- ordered Sc0.5In0.5N (space group R-3m): r2SCAN (remark: doubtful: it includes the strain energy of another functional's geometry) E_f -1.05 eV/atom
- CuAl2 (space group P-3m1), +1% equibiaxial strain in (0001): EAM (force field) softest optical mode frequency at q = 0 (negative if unstable) 141.7 cm^-1
- ordered Si0.5Ge0.5 (space group Cm): r2SCAN E_f 0.01 eV/atom
- TiSnMg2O6 (space group Pmm2): LDA E_f -2.54 eV/atom